DFT results

Formula	Symmetry	Case	Theory	Result	experimental value
HfTiB<sub>4</sub>	P6/mmm	-	r2SCAN	net spin moment 0.00 μB per atom	-
ThRu<sub>3</sub>C	Pm-3m	-	r2SCAN+rVV10	mean atomic volume 14.8 A^3/atom	-
Pd<sub>9</sub>In<sub>7</sub>Se<sub>4</sub>	R-3m	-	r2SCAN+rVV10	net spin moment 0.00 μB per atom	-
MgSi<sub>2</sub>B<sub>6</sub>	R3m	-	r2SCAN	formation energy from the elements 0.03 eV per atom	-
Dy<sub>2</sub>YPbB	P4/mmm	(001) facet	r2SCAN	γ<sub>surf</sub> 1.13 J m-2	-
B1 lead sulphide	-	-	r2SCAN	formation energy from the elements -0.67 eV per atom	formation enthalpy -100.4 kJ/mol, or -0.5203 eV/atom (298 K)
BC<sub>2</sub>P	I-42d	-	r2SCAN	mean atomic volume 8.1 A^3/atom	-
YMg2SbO6	C2/m	-	r2SCAN	bulk modulus B 120 GPa	-